[CCSD(T)//ωB97X-D3(BJ)] vapor-phase elimination of atomic H from BH2Br to give BHBr (remark: not checked against measurements): dissociation energy at 0 K = 4.42 eV
[r²SCAN] Ti5Si3 (P63/mcm, hexagonal), Cu_Ti, lowest-energy inequivalent site, rich limits bounded by the elemental phases or spontaneous vacancy formation, competing compounds not considered (remark: not checked against measurements): Cu impurity formation energy in the Ti-rich limit, referenced to bulk Cu = 1.75 eV, Cu impurity formation energy in the Si-rich limit, referenced to bulk Cu = 0.45 eV